When an extra F atom in amorphous Ru37Ta37N26 (mean over cells) is calculated with r2SCAN on a learned potential's geometries (remark: a learned potential made the glass), the average hop distance along the lowest-barrier percolating path is 1.7 angstrom.